Calculated properties

PBEsol run on InAl4P2Sb3 [Cm] finished: calculated band gap = 0.65 eV
HSE06 run on MgHfZnGa [Pmmm], +2.25% biaxial strain in the (010) plane, other dimensions held finished: lowest optical phonon at the zone centre (negative if imaginary) = 115.2 cm⁻¹
PET-OMAD-S (machine-learned potential) run on ordered Sn0.1Si0.7Ge0.2 [Cm, no. 8] finished: longitudinal speed of sound in a polycrystal = 6.135 km/s, transverse speed of sound in a polycrystal = 3.464 km/s, elastic Debye temperature = 411.3 K
LDA run on NbPd2 [Immm, no. 71] (remark: doubtful: it includes the strain energy of another functional's geometry) finished: energy of formation = -0.46 eV/atom
LDA run on carborundum [P-6m2, no. 187], at a pressure of 2 GPa finished: calculated band gap = 1.12 eV; vs measured: SiC (4H, P63mc) at ambient pressure: band gap 3.26 eV (indirect)
r2SCAN run on W2Cu [Fmmm, no. 69] finished: bulk modulus = 256 GPa
r²SCAN+SOC run on SrLa2Se3 [P-3m1, no. 164] finished: volume = 29.2 Å³/atom
r2SCAN run on NaMoAl2F6 [Fm-3m, no. 225] finished: net moment = 0.30 μB/atom
HSE06 run on K2PbSnCl6 [R3] finished: calculated band gap = 3.70 eV
r2SCAN run on Nb3Pd [Cmmm, no. 65] finished: density = 9.353 g/cm³, mean distance to the nearest neighbour = 2.773 Å, lattice constant a = 3.420 Å, lattice constant b = 4.406 Å, lattice constant c = 9.077 Å, shortest distance from Pd to another atom = 2.767 Å
r2SCAN run on Li8Po3Te [Pm-3m, no. 221] finished: calculated band gap = 2.57 eV
HSE12s run on TaNiSi [F-43m, no. 216], at a pressure of 15 GPa finished: density of states within about 0.2 eV of the Fermi level = 0.484 states/eV per atom, mean Fermi velocity = 5.361 10⁵ m/s